Simulation summary

[r2SCAN] ZrN (P63/mmc): total magnetic moment per atom = 0.0 Bohr magnetons per atom
[r2SCAN] SrSbI (P4/nmm, No. 129): formation energy = -1.4 eV atom⁻¹
[r2SCAN] M'-type dysprosium tantalate: formation energy = -3.6 eV atom⁻¹
[HSE06] wurtzite beryllium oxide: total magnetic moment per atom = 0.0 Bohr magnetons per atom